Simulation summary

Li2CaSnGeTe4 (Cm) was studied in r2SCANh (remark: without LO-TO splitting), where its highest zone-center phonon equals 322 cm⁻¹. orthorhombic AsFLa (Cmce, No. 64) was studied in r2SCAN, where its magnetic moment equals 0.00 μB per atom. Within r2SCAN, the (111) surface of CoNi3Si8 (Pm-3m) (no spin) is found to have a surface energy of 1.30 J/m². Within r2SCAN, hexagonal Ag4BaCa (P6/mmm, No. 191) is found to have a spin polarisation of the current, negative for the minority spin of 0.00 %, a lowest plasma frequency of any direction of 3.05 eV, a highest plasma frequency of any direction of 4.64 eV, a resistivity times mean free path of 22.1 10⁻¹⁶ Ω m², a resistivity times mean free path, along the best axis of 18.3 10⁻¹⁶ Ω m² and a resistivity times mean free path, along the worst axis of 37.6 10⁻¹⁶ Ω m². rhombohedral ScNb2MoC3H (R3m, No. 160) was studied in PBEsol, where its shear modulus equals 135 GPa and its Young's modulus equals 342 GPa. CdSi5As2 (P-4m2) (temperature: 300) was studied in Boltzmann equation in PET-MAD, on a structure that the potential relaxed and DFT didn't, where its mean lattice thermal conductivity at 300 K by the Boltzmann equation in a learned potential equals 12.31 W/(m K), its mean lattice thermal conductivity with one isotope of each element at 300 K by the Boltzmann equation in a learned potential equals 12.62 W/(m K), its mean width of the phonons, as a share of their frequency, at 300 K by the Boltzmann equation in a learned potential equals 0.65 %, its share of the lattice thermal conductivity that is tunnelling between modes at 300 K by the Boltzmann equation in a learned potential equals 0.77 %, its share of the heat-carrying phonons' scattering that is by four-phonon collisions at 300 K by the Boltzmann equation in a learned potential equals 8.9 % and its free path beyond which half of the heat is carried at 300 K by the Boltzmann equation in a learned potential equals 52.2 nm. Within the Bethe-Salpeter equation (on r2SCAN's bands), NdAlO3 (R-3c) is found to have a binding energy of the lowest singlet exciton by the Bethe-Salpeter equation of 0.378 eV, a separation of the lowest singlet from the first that isn't dark of 378 meV and a height of the lowest singlet exciton above the lowest triplet of 27.8 meV. Within r2SCAN0, triclinic O5Rb3Re (P-1, No. 2) is found to have a calculated least direct gap of 5.48 eV, a density of 4.56 g/cm³ and an energy above competing phases of 35 meV/atom. orthorhombic Pt2S5 (Pmmm, No. 47) was studied in r2SCAN+rVV10, for the best-conducting or the mean polarisation, where its energy of the lowest plasmon for the best-conducting or the mean polarisation equals 1.79 eV. Within HSE06, cubic PbPdTi (F-43m, No. 216) is found to have a calculated band gap of 0.59 eV. Within Boltzmann transport with scattering in proportion to the density of states (r2SCAN's bands fitted to HSE06's, with spin-orbit coupling), RhGeTe (Pbca) (temperature: 600, bands: hse06, doping: 21) is found to have a Seebeck coefficient with 10²¹ electrons per cm³ at 600 K, with scattering in proportion to the density of states of 31 μV/K and a Seebeck coefficient with 10²¹ holes per cm³ at 600 K, with scattering in proportion to the density of states of 45 μV/K. monoclinic As4HgZn (Pc, No. 7) was studied in HSEsol, where its volume equals 24.6 Å³ per atom. Within r2SCAN, rhombohedral HfO6Ta3 (R-3, No. 148) (temperature: 300) is found to have a lattice thermal conductivity in its best direction at 300 K by the Boltzmann equation in r2SCAN of 14.48 W/(m K), a mean lattice thermal conductivity with one isotope of each element at 300 K by the Boltzmann equation in r2SCAN of 13.07 W/(m K), a share of the heat-carrying phonons' scattering that is by four-phonon collisions at 300 K by the Boltzmann equation in r2SCAN of 2.9 %, a free path beyond which half of the heat is carried at 300 K by the Boltzmann equation in r2SCAN of 153.6 nm, a lattice thermal conductivity along a at 300 K by the Boltzmann equation in r2SCAN of 12.35 W/(m K) and a lattice thermal conductivity along b at 300 K by the Boltzmann equation in r2SCAN of 12.35 W/(m K). Within HSEsol, orthorhombic AlGa3P4 (Pmn21, No. 31) (remark: without LO-TO splitting) is found to have a highest zone-center phonon of 450 cm⁻¹. tetragonal AsCu2NaSe4 (I-42m, No. 121) (temperature: 600, bands: hse06, carriers: holes, doping: 19) was studied in AMSET without the carriers' screening of phonons (r2SCAN's bands fitted to HSE06's, with spin-orbit coupling), where its mobility of holes at 600 K by AMSET equals 17 cm²/(V s), its mobility of holes at 600 K by AMSET along the second-best axis equals 16 cm²/(V s), its share of polar phonons in the pure crystal's scattering of holes at 600 K equals 91 %, its rate at which polar phonons scatter holes in the pure crystal at 600 K equals 104.8 per ps, its mobility with 10¹⁹ holes per cm³ at 600 K by AMSET equals 15 cm²/(V s) and its conductivity with 10¹⁹ holes per cm³ at 600 K by AMSET equals 24 S/cm. rhombohedral BiCPa2 (R-3m, No. 166) was studied in r2SCAN, intrinsic part, bands filled at 300 K, where its spin Hall conductivity in r2SCAN with the spin along its own flow equals 103 ħ/e S/cm and its spin Hall conductivity in r2SCAN equals -773 ħ/e S/cm. Within r2SCAN+rVV10, tetragonal Cu2LiTe4Zn (I-42m, No. 121) is found to have a width of the clear window above the lowest plasmon of 0.00 eV, a width of the hyperbolic range of photon energy of 0.00 eV, a chroma C* of 39, a lightness L* of 51, a redness a* of 21 and a yellowness b* of 33. tetragonal AsCuHoO (P4/nmm, No. 129) was studied in r2SCAN, where its contrast of the reflectance between polarisations at 555 nm equals 16 points. Within a learned potential, on a structure that the potential relaxed and DFT didn't, orthorhombic CuSbSeTe (Pnma, No. 62) is found to have a volume by a learned potential, on a structure that it relaxed and DFT didn't of 25.49 Å³ per atom, a formation energy by a learned potential, on a structure that it relaxed and DFT didn't of -0.179 eV per atom and an energy above rivals by a learned potential, on a structure that it relaxed and DFT didn't of 24 meV per atom. Within PBEsol, orthorhombic Ir2MgSn2 (Pmmn, No. 59) is found to have a resistivity at 300 K of a square wire 8 nm wide of 30.0 μΩ cm. Within r2SCAN, the (1-10) surface of triclinic AgF5Mg (P-1, No. 2) is found to have an ionization energy of 9.08 eV. Within r2SCAN, Y5NiSe4 (I4/m) is found to have a density of 5.69 g/cm³, an energy above competing phases of 33 meV/atom, a cohesive energy of 5.25 eV/atom and a states at Fermi level of 0.53 per eV per atom. Tb2Hf2O7 (Fd-3m) was studied in HSE06 (remark: 4f levels left out), where its calculated least direct gap equals 4.80 eV. Within r2SCAN, monoclinic C5Mo3V3 (Cm, No. 8) (spin-orbit: if heavy) is found to have a logarithmic mean energy of the phonons that couple in r2SCAN, with any correction for spin-orbit coupling of 30.7 meV, a London penetration depth without defects in r2SCAN, with any correction for spin-orbit coupling of 77 nm, a coherence length without defects in r2SCAN, with any correction for spin-orbit coupling of 122 nm, a spread of the superconducting gap over the Fermi surface in r2SCAN, with any correction for spin-orbit coupling of 50 % and a product of λ and the phonons' mean square energy in r2SCAN, with any correction for spin-orbit coupling of 890 meV². tetragonal BiLa3O4TeTh (P4/nmm, No. 129) (temperature: 300) was studied in Boltzmann equation in PET-MAD, on a structure that the potential relaxed and DFT didn't, where its mean lattice thermal conductivity at 300 K by the Boltzmann equation in a learned potential equals 7.04 W/(m K), its lattice thermal conductivity in its best direction at 300 K by the Boltzmann equation in a learned potential equals 9.60 W/(m K), its lattice thermal conductivity in its worst direction at 300 K by the Boltzmann equation in a learned potential equals 1.93 W/(m K), its ratio of the best direction's lattice thermal conductivity to the worst's at 300 K by the Boltzmann equation in a learned potential equals 4.96, its mean lattice thermal conductivity with one isotope of each element at 300 K by the Boltzmann equation in a learned potential equals 7.14 W/(m K) and its mean width of the phonons, as a share of their frequency, at 300 K by the Boltzmann equation in a learned potential equals 1.27 %. Within r2SCAN, the (114) surface of orthorhombic B4Ti2W (Imm2, No. 44) is found to have a surface energy of 3.52 J/m². In experiments on Bi2Te3 (R-3m), the smallest direct gap is 0.18 eV and the density is 7.7 g/cm³ (300 K). orthorhombic Bi2Te3 (Immm, No. 71) was studied in HSE06+D3, where its calculated least direct gap equals 0.17 eV, its density equals 7.98 g/cm³ and its energy above competing phases equals 120 meV/atom. orthorhombic PtRhSb (Pnma, No. 62) was studied in r2SCAN, intrinsic part, bands filled at 300 K, where its spin Hall conductivity in r2SCAN equals 229 ħ/e S/cm and its spin Hall conductivity in r2SCAN with the spin along its own flow equals 133 ħ/e S/cm. Within r2SCAN+rVV10, Cs2SnBr2F2 (Pnma) is found to have a bulk modulus of 15 GPa. stannite-type Cu2HgSiTe4 (temperature: 300) was studied in r2SCAN+rVV10, where its lattice thermal conductivity along c at 300 K by the Boltzmann equation in r2SCAN equals 2.15 W/(m K). Within r2SCAN, CdI (R-3m) is found to have an electronic permittivity by r2SCAN of 5.15. Within r2SCAN, monoclinic BeHg2Te3 (Cc, No. 9) is found to have a density of 7.22 g/cm³, an energy above competing phases of 23 meV/atom and a cohesive energy of 2.19 eV/atom.